Computed values

amorphous In-Ga-Zn oxide (In:Ga:Zn = 3:1:1), In atom (bonded to 5 O; 3.92 Å from the defect) at an O vacancy holding two H (charge 0; as two H on metals; the missing O was bonded to 3 In and 1 Zn; nearest metals In at 2.1 Å, In at 2.1 Å, Zn at 2.3 Å, In at 2.5 Å and Zn at 2.9 Å)
functional: LAK on r2SCAN geometries
remark: such values missed their lab check, which had only other elements; a learned potential made the glass
¹¹⁵In NMR quadrupolar coupling parameter C_Q: 392 MHz

amorphous mixed oxide of indium, gallium and zinc in the atomic proportions 10:1:1, In atom (bonded to 5 O at 2.11 to 2.33 Å), pristine, quenched model 6
functional: LAK on r2SCAN geometries
remark: such values missed their lab check, which had only other elements; a learned potential made the glass; the sign means little, as η is near 1
¹¹⁵In NMR quadrupolar coupling parameter C_Q: 172 MHz

amorphous In-Ga oxide (In:Ga = 2:1), In atom (bonded to 6 O; to 7 O without the defect; 2.51 Å from the defect) at an O vacancy (charge +2; the missing O was bonded to 4 In; nearest metals In at 1.8 Å, In at 2.3 Å, In at 2.5 Å, In at 2.8 Å and Ga at 3.5 Å)
functional: HSE06 on r2SCAN geometries
remark: such values missed their lab check, which had only other elements; a learned potential made the glass; includes a lasting rearrangement of the glass
¹¹⁵In NMR quadrupolar coupling parameter C_Q: 159 MHz

amorphous In-Zn mixed oxide with a molar In-to-Zn ratio of 2:1, In atom (bonded to 4 O; to 5 O without the defect; 1.98 Å from the defect) at an O vacancy (charge 0; the missing O was bonded to 3 In; nearest metals In at 1.6 Å, In at 2.0 Å, In at 2.4 Å, Zn at 3.1 Å and In at 3.5 Å)
functional: r²SCAN
remark: such values missed their lab check, which had only other elements; a learned potential made the glass
¹¹⁵In NMR quadrupolar coupling parameter C_Q: 146 MHz
η (EFG): 0.19

amorphous In-Ga mixed oxide with a molar In-to-Ga ratio of 3:1, In atom (bonded to 6 O; 3.81 Å from the defect) at an O vacancy holding one H (charge -1; as H on metal; the missing O was bonded to 3 In and 1 Ga; nearest metals Ga at 1.7 Å, In at 1.9 Å, In at 2.4 Å, In at 2.5 Å and In at 3.6 Å)
functional: LAK on r2SCAN geometries
remark: such values missed their lab check, which had only other elements; a learned potential made the glass; it may ionize in a larger cell; metals trap two of the electrons, and in HSE06 such forms are almost never as stable as charge +1
¹¹⁵In NMR quadrupolar coupling parameter C_Q: -304 MHz

amorphous mixed oxide of indium, gallium and zinc in the atomic proportions 3:2:1, In atom (bonded to 5 O at 2.08 to 2.37 Å), pristine, quenched model 7
functional: r2SCAN with semicore states
remark: such values missed their lab check, which had only other elements; a learned potential made the glass
¹¹⁵In NMR quadrupolar coupling parameter C_Q: 309 MHz

amorphous mixed oxide of indium, gallium and zinc in the atomic proportions 2:3:1, In atom (bonded to 6 O; 3.98 Å from the defect) at an O vacancy (charge +2; the missing O was bonded to 2 In, 1 Ga and 1 Zn; nearest metals In at 2.0 Å, Zn at 2.0 Å, In at 2.4 Å, Ga at 2.6 Å and Ga at 3.6 Å)
functional: r²SCAN
remark: such values missed their lab check, which had only other elements; a learned potential made the glass
¹¹⁵In NMR quadrupolar coupling parameter C_Q: -159 MHz
η (EFG): 0.81

amorphous In-Zn mixed oxide with a molar In-to-Zn ratio of 1:2, In atom (bonded to 6 O at 2.10 to 2.33 Å), pristine, quenched model 7
functional: LAK on r2SCAN geometries
remark: such values missed their lab check, which had only other elements; a learned potential made the glass
¹¹⁵In NMR quadrupolar coupling parameter C_Q: 236 MHz